Simulation summary

With r2SCAN+rVV10, we obtain for monoclinic MnTeS (P2/m) a D(EF) with spin-orbit interaction of 0.31 per eV per atom.

With r2SCAN with spin–orbit coupling, we obtain for hexagonal Cu3Ta7O19 (P6_3/m) an electronic band gap at the r2SCAN+SOC level of 1.36 eV.

Calculations on cubic Y12Fe6Bi (Im-3) with r2SCAN meta-GGA yield an Y 4d projected DOS at the Fermi level (states/eV per Y atom) of 0.88, a Fe 3d projected DOS at the Fermi level (states/eV per Fe atom) of 0.74, a Bi 6s projected DOS at the Fermi level (states/eV per Bi atom) of 0.024 and a Bi 6p projected DOS at the Fermi level (states/eV per Bi atom) of 0.23.

Calculations on monoclinic SrCo3O6 (C2/m) with HSE06 hybrid DFT yield a calculated electronic band gap of 2.74 eV.

With r2SCAN+rVV10, we obtain for monoclinic C11H10Br2O3 (P2_1) an E(VB) − E(VB−1) of 0.02 eV.

Calculations on monoclinic MoP2O7 (P2_1/c) with r2SCAN+U yield an average Bader charge of Mo of 2.55 e, an average Bader charge of P of 3.90 e and an average Bader charge of O of -1.48 e.

Calculations on Rb4AgZn3F12 (Im-3m) with r2SCAN meta-GGA yield an intraband plasma frequency of 1.07 eV, a √⟨v_F²⟩ of 1.67 ×10⁵ m/s, a resistivity–mean free path product (ρλ) of 74.8 ×10⁻¹⁶ Ω m² and a current spin polarisation P of -100 %.

Calculations on cubic Fr2NpCl6 (Fm-3m) with r2SCAN+U yield a nearest-neighbour bond length d(Np–Cl) of 2.61 Å and a nearest-neighbour bond length d(Fr–Cl) of 3.83 Å.

With r2SCAN meta-GGA, we obtain for trigonal AcAlMoO6 (P312) a ΔEf of -2.96 eV/atom.

Calculations on orthorhombic Sr2YGeS5 (Cmc2_1) with r2SCAN meta-GGA yield a single-crystal elastic constant C11 of 135 GPa, a single-crystal elastic constant C12 of 30.0 GPa, a single-crystal elastic constant C13 of 25.8 GPa, a single-crystal elastic constant C22 of 64.6 GPa, a single-crystal elastic constant C23 of 33.5 GPa and a single-crystal elastic constant C33 of 58.1 GPa.

With r2SCAN meta-GGA, we obtain for cubic GdPtSb (F-43m) an average Bader charge of Gd of 1.63 e, an average Bader charge of Pt of -1.37 e and an average Bader charge of Sb of -0.26 e.

Calculations on orthorhombic BaCeAuTeSe2 (Cmcm) with r2SCAN+rVV10 yield a DOS-weighted average of E − E_VBM over occupied Se 4p states of -2.88 eV.